Simulation summary

Crystal  Case  Functional  Remark  Arrhenius E_des for intact molecular desorption at 250 °C [eV]  Base-10 logarithm of the rate constant for desorption of the intact molecule in s⁻¹ at 150 °C  Base-10 logarithm of the rate constant for desorption of the intact molecule in s⁻¹ at 250 °C  Base-10 logarithm of the rate constant for desorption of the intact molecule in s⁻¹ at 350 °C  Base-10 logarithm of the rate constant for desorption of the intact molecule in s⁻¹ at 450 °C
SiO2 (amorphous, 4.1 surface F per nm²)  HfCl4 adsorbed, 1.45 nm² cell  transition-state theory on HSE06-D3(BJ)//r²SCAN+rVV10  not checked against measurements; one patch of a glass that a learned potential made; the slab has a lower form  0.63  8.8  10.3  11.3  11.9